Computed values

SrRuO₃/t-PbTiO₃ (P4mm)/SrRuO₃ (001) junction with RuO₂-terminated electrodes at zero bias (short circuit), 17 cation planes thick, ending in PbO, cubic perovskite SrRuO3 strained to fit the film, abrupt single-domain model, with Sr in place of all the outermost cations at its top interface, polarized away from the top interface by RPBE on r2SCAN+rVV10 geometries (remark: not checked against measurements; sensitive to spin; a band edge is near the Fermi level in r2SCAN+rVV10, so carriers may spill into the film) -> internal electric field along the film normal (positive along the polarization) -4.2 MV/cm
body-centred cubic molybdenum (110) surface carrying one silicon adatom per surface cell, lateral cell area of 112 Å² by r2SCAN -> avg. Mo-Si bond length, deposit–substrate 2.60 Å
an isolated pair of neutral Si and Ag atoms, lowest electronic state found, classical scattering by the repulsive part of the potential, Si striking Ag at rest, by laboratory energy by scalar-relativistic r2SCAN (remark: not checked against measurements) -> nuclear stopping cross-section εn at an incident energy of 126 eV 151 eV Å², nuclear stopping cross-section εn at an incident energy of 378 eV 284 eV Å², nuclear stopping cross-section εn at an incident energy of 1260 eV 481 eV Å², nuclear stopping cross-section εn at an incident energy of 3781 eV 694 eV Å²
gas-phase reaction SbH2(OiPr) → SbH3 + Me2CO by ωB97M(2)//PBE0-D3(BJ) (remark: not checked against measurements) -> 298 K reaction enthalpy 50.4 kJ mol⁻¹
non-crystalline InGaZnO₄ carrying 6.9 OH per nm² of surface, Si atom (in a molecule with no bond to the surface; bonded to N and 3 C) of intact adsorbed SiMe3(NMe2), coverage = 0.86/nm2 by PBEsol ΔSCF on r2SCAN+rVV10 geometries (remark: not checked against measurements; one small patch, and a learned potential made the glass; the surface is metastable, as it has a lower form) -> Si 2p3/2 binding energy shift with respect to Si bound to one N and 3 C in gaseous (dimethylamino)trimethylsilane -0.53 eV
wurtzite AlN [P63mc], vacancy of N, charge 0, spin 1/2, about Cs symmetry, nucleus: Al with 4 N at 1.88 to 1.90 Å, 5.89 Å from the atom with the most spin, mean of 2 alike by DD-PBE0 on HSE06 geometries -> e²qQ/h of ²⁷Al 1.98 MHz, N↑ − N↓ in the atom's Voronoi cell 0.006 electrons
N_O defect in a-Ga-Zn-O (Ga/Zn = 2/1), O site, d(Ga–O) = 1.84, 1.86, 1.89 Å in the defect-free cell by HSE06 (relaxed in HSE06) (remark: a learned potential made the glass; not checked against measurements, and a related check on crystals missed; one site in one model) -> U_eff 0.36 eV
an isolated pair of neutral He and Se atoms, lowest electronic state found, classical scattering by the repulsive part of the potential, by centre-of-mass energy by scalar-relativistic r2SCAN (remark: not checked against measurements) -> momentum-transfer cross section at 100 eV 1.37 Å², momentum-transfer cross section at 300 eV 0.676 Å², momentum-transfer cross section at 1000 eV 0.253 Å², momentum-transfer cross section at 3000 eV 0.0912 Å²
clean Cu(111) surface, reaction HfCp(NMe2)3 → Hf(C5H5)(NMe2)2* + NMe2* (HfCp(NMe2)3 = (cyclopentadienyl)tris(dimethylamido)hafnium) at a full inhibitor layer of CF3COOH (bound by CF3COOH → C2O2F3* + ½ H2; 6.1 per nm²), less one molecule per cell,, supercell area of 1.48 nm² by rev-vdW-DF2//r2SCAN+rVV10 (remark: not checked against measurements; a surface atom is drawn up, over an unknown barrier; from a constrained structure, not a true saddle; the adsorbed precursor is ionized, so this holds only at about one per cell; the inhibitors move aside, over an unknown barrier) -> activation barrier from the adsorbed state 1.75 eV
LuCuSi [P63/mmc], r2SCAN structure by r2SCAN -> product of bulk resistivity and electron mean free path for current along a, with constant mean free path 20.8 ×10⁻¹⁶ Ω m², ρ₀λ product along c (constant mean free path approximation) 32.9 ×10⁻¹⁶ Ω m², resistivity × mean free path (constant MFP, based on direction-averaged conductivity) 23.7 ×10⁻¹⁶ Ω m²
reaction H2* → 2 H* on Ru(0001) precovered with 1.3 dmbd per nm², 1.59 nm² cell, dmbd: 2,3-dimethylbutadiene by harmonic transition-state theory on rev-vdW-DF2 (remark: this method missed its lab check on clean surfaces' barriers) -> log10 of the forward rate constant in s⁻¹ at 200 °C 13.0, log10 of the forward rate constant in s⁻¹ at 300 °C 13.1, log10 of the forward rate constant in s⁻¹ at 400 °C 13.1, log10 kb (s⁻¹ per site, unit coverages) at 300 °C 7.2, log10 of the reactive uptake coefficient at 300 °C, excluding site blocking by the layer 0.0
Re(0001) with its terrace covered by 8.6 O per nm², etch step *ReO2 + *O → ReO3(g) (the Re is an adatom, and takes O from the terrace), cell area 1.05 nm² by r2SCAN+rVV10 -> zero-point correction to the activation barrier -0.03 eV